Computed values

Calculations on Ta7Co6 in R-3m (+1% biaxial strain in the (0001) plane) with PBEsol yield a density of electronic states g(E) within roughly 0.4 eV on either side of the Fermi level of 1.027 states/eV per atom, an E_strained − E_unstrained of 3.685 meV atom⁻¹ and a direction-averaged in-plane stress σ_ip (positive for tension) of 4.337 GPa.